Calculated properties

[vdW-DF-cx] HfZrO4 (I41/a, no. 88) (remark: doubtful: it includes the strain energy of another functional's geometry): enthalpy of formation = -3.67 eV/atom
[rev-vdW-DF2] Sn2Ge2SSe3 (Pm, no. 6), (001) plane strained biaxially by +2.4%, remaining dimensions unchanged: CBM effective mass = 0.28 m₀
[MACE-MPA-0 (machine-learned potential)] Cd2ZnTe3 (Imm2, no. 44), uniaxial [001] strain of +0.75%: cell volume per atom = 34.3 Å^3/atom
[PBE+D3(BJ)] BiSb3S6 (R3m, no. 160) (remark: doubtful: the gap is so narrow that the bands may be inverted): directional harmonic mean hole mass ⟨1/mh*⟩⁻¹ = 0.300 m₀
[PBE] Y3Se4, two-dimensional crystal: enthalpy of formation = -1.81 eV/atom
[r2SCAN] InGaAl4As6 (C222, no. 21), (001) plane strained biaxially by +2.4%, remaining dimensions unchanged: directional harmonic mean hole mass ⟨1/mh*⟩⁻¹ = 0.201 m₀, total energy per atom referenced to zero strain = 13.09 meV atom⁻¹, mean in-plane stress (negative in compression) = 3.536 GPa
[HSE06@PBE] KMgAs (P4/nmm, no. 129), (100) plane strained biaxially by +3%, remaining dimensions unchanged: computed minimum direct band gap = 1.483 eV
[rev-vdW-DF2] h-BN, P63/mmc symmetry prior to optimization: Hill shear modulus = 92.92 GPa, Young's modulus E in the Hill approximation = 227.8 GPa, structural energy difference relative to the Fmm2 form = 0.020 meV atom⁻¹; vs experiment: Young's modulus 84 GPa (hexagonal, ceramic, hot-pressed, parallel direction); BN (cubic, F-43m): shear modulus 409 GPa (isotropic average)